Q: What does r2SCAN molecular dynamics give for the recoil ejection of OH from the surface of fluorinated monoclinic HfO2(001), with 7.6 bridging F per nm², then modified (added HF: 0.9 per nm²) (kick along the outward normal to the group OH as a whole, which has 2 O-Hf bonds to the surface and whose O lies 0.96 Å below the highest atom, 1.06 nm² cell at 0 K, one trajectory after a recoil of 7.634 eV)?
A: The maximum substrate atom displacement at the moment of OH escape is 0.34 Å.

Task: estimate the r2SCAN molecular dynamics result for the recoil ejection of AlF from the surface of α-Al2O3(0001), clean to start with, with oxygen replaced by 2 fluorine atoms at 0.7 per nm² (outward-normal kick to AlF (2× Al-O, 1× Al-F surface bonds, Al at −1.63 Å relative to the highest atom), 1.37 nm² cell area, 0 K, one trajectory, 15.34 eV recoil).
Answer: maximum substrate atom displacement at the moment of AlF escape 0.51 Å